Calculated properties

SiH2OC(CF3)(CHC(CF3)(O))* → hfac* + SiH2* on Ir(100), hfac: hexafluoroacetylacetonate
functional: optB88-vdW//rev-vdW-DF2
remark: the same calculation in rev-vdW-DF2 missed its lab check; the saddle is mainly another motion than the bond's breaking; further bonds break past the saddle
activation barrier from the adsorbed reactant: 0.37 eV

conversion of surface-bound SiH4 to surface-bound SiH3 and one H adatom on Mo(321) with acac preadsorbed at an areal density of 1.8 nm⁻², 1.67 nm² cell, acac: acetylacetonate
functional: rev-vdW-DF2
remark: this method missed its lab check on clean surfaces' barriers; an adsorbed state may be short-lived; it may split as it lands; the layer has a lower arrangement that the search missed
activation barrier from the adsorbed reactant: 0.05 eV

reaction CO* → C* + O* on Ni-terminated δ-Ni2Si(100) (axes b < a < c) precovered with 5.7 CO per nm², A = 1.05 nm²
functional: r2SCAN+rVV10//rev-vdW-DF2
remark: the same calculation in rev-vdW-DF2 missed its lab check on clean surfaces' barriers
activation barrier from the adsorbed reactant: 2.02 eV
reverse activation barrier from the separately adsorbed products: 0.72 eV
energy of the transition state relative to the gas-phase reactant: 0.40 eV
energy of the transition state less that on the clean surface, both relative to the gas: 0.09 eV

conversion of surface-bound H2O to surface-bound OH and one H adatom on Rh(211) with acac preadsorbed at an areal density of 1.7 nm⁻², 1.78 nm² cell, acac: acetylacetonate
functional: r2SCAN+rVV10//rev-vdW-DF2
remark: the same calculation in rev-vdW-DF2 missed its lab check on clean surfaces' barriers; the slab's lower magnetic state isn't used
activation barrier from the adsorbed reactant: 0.96 eV
reverse activation barrier from the separately adsorbed products: 1.30 eV

the reaction O2* → 2 O* on Ru(0001) precovered with 2.9 PF3 per nm², 1.02 nm² cell
functional: rev-vdW-DF2
remark: this method missed its lab check on clean surfaces' barriers; an adsorbed state may be short-lived; the saddle is mainly another motion than the bond's breaking
activation barrier from the adsorbed reactant: 0.22 eV

reaction H2* → 2 H* on Al/Rh-terminated RhAl(110) precovered with 13.8 H per nm², A = 1.01 nm²
functional: r2SCAN+rVV10//rev-vdW-DF2
remark: the same calculation in rev-vdW-DF2 missed its lab check on clean surfaces' barriers; getting through the layer probably has a higher barrier; the top lies below the separated reactants or products
activation barrier from the adsorbed reactant: -0.05 eV
reverse activation barrier from the separately adsorbed products: 0.23 eV
energy of the transition state relative to the gas-phase reactant: -0.11 eV

reaction cyclo[CH(SiCl3)CHCHCHCH]* → cyclo[CH(SiCl2)CHCHCHCH]* + Cl* on Si-terminated HfSi(210) (axes b < c < a)
functional: r2SCAN+rVV10//rev-vdW-DF2
remark: the same calculation in rev-vdW-DF2 missed its lab check
activation barrier from the adsorbed reactant: 0.44 eV
energy of the transition state relative to the gas-phase reactant: -0.77 eV

reaction Al(CH3)3* → Al(CH3)2* + CH3* on Al-terminated RuAl(100) precovered with 1.9 chd per nm², 1.61 nm² cell, chd: 1,3-cyclohexadiene
functional: optB88-vdW//rev-vdW-DF2
remark: the same calculation in rev-vdW-DF2 missed its lab check on clean surfaces' barriers
activation barrier from the adsorbed reactant: 0.83 eV
energy of the transition state relative to the gas-phase reactant: -0.73 eV

the reaction AlH2(hfac)* → AlH2* + hfac* on Al/Cu-terminated θ-CuAl2(101), hfac: hexafluoroacetylacetonate
functional: r2SCAN+rVV10//rev-vdW-DF2
remark: the same calculation in rev-vdW-DF2 missed its lab check; the saddle has no imaginary mode on a rigid slab; the surface itself rearranges; the barrier may be too low, as DFT didn't follow the whole path; DFT didn't follow the whole path
activation barrier from the adsorbed reactant: 1.56 eV
energy of the transition state relative to the gas-phase reactant: -0.83 eV

surface decomposition of CH3CHO* to CH3CO* + H* on the Al termination of NiAl(100)
functional: optB88-vdW//rev-vdW-DF2
remark: the same calculation in rev-vdW-DF2 missed its lab check
activation barrier from the adsorbed reactant: 0.63 eV
energy of the transition state relative to the gas-phase reactant: -1.96 eV

surface step Al(C2H5)3(ads) → Al(C2H5)2(ads) + C2H5(ads) on Al/Sc-terminated Al3Sc(111) with a preadsorbed N(CH3)2 coverage of 3.4 nm⁻², A = 1.16 nm²
functional: rev-vdW-DF2
remark: this method missed its lab check on clean surfaces' barriers; the layer rearranges into a higher form than its reference, and a lower one may exist
activation barrier from the adsorbed reactant: 0.76 eV

reaction Co(EtCp)2* → Co(EtCp)* + (EtCp)* on Si-terminated CoSi2(111) precovered with 6.1 Co per nm², A = 1.49 nm²
functional: r2SCAN+rVV10//rev-vdW-DF2
remark: the same calculation in rev-vdW-DF2 missed its lab check on clean surfaces' barriers; may include the slab's own magnetism; the path may rise further; only an estimate, as no saddle converged
activation barrier from the adsorbed reactant: 1.12 eV

reaction Ru(CO)4* → Ru(CO)3* + CO* on Ru/Si-terminated CsCl-type RuSi(110) precovered with 4.1 I per nm², A = 0.97 nm²
functional: r2SCAN+rVV10//rev-vdW-DF2
remark: the same calculation in rev-vdW-DF2 missed its lab check on clean surfaces' barriers; the saddle has no imaginary mode on a rigid slab; the saddle is mainly another motion than the bond's breaking
activation barrier from the adsorbed reactant: 0.40 eV
energy of the transition state relative to the gas-phase reactant: -2.22 eV

elementary step Hf(NH)F4* → Hf(NH)F3* + F* at the Hf/N-terminated (100) surface of HfN
functional: optB88-vdW//rev-vdW-DF2
remark: the same calculation in rev-vdW-DF2 missed its lab check
activation barrier from the adsorbed reactant: 1.26 eV

bond cleavage in adsorbed MoH2 yielding MoH* + H* on the Mo/Si termination of tetragonal MoSi2(110)
functional: r2SCAN+rVV10//rev-vdW-DF2
remark: the same calculation in rev-vdW-DF2 missed its lab check
activation barrier from the adsorbed reactant: 1.11 eV

elementary step SiH2I2* → SiHI2* + H* on tetragonal WSi2(112) (Si termination) with CH3 pre-adsorbed at 4.8 per nm², A = 1.24 nm²
functional: r2SCAN+rVV10//rev-vdW-DF2
remark: the same calculation in rev-vdW-DF2 missed its lab check on clean surfaces' barriers; the surface itself rearranges; the layer rearranges into a higher form than its reference, and a lower one may exist
activation barrier from the adsorbed reactant: 1.22 eV
reverse activation barrier from the separately adsorbed products: 1.54 eV
energy of the transition state relative to the gas-phase reactant: 0.86 eV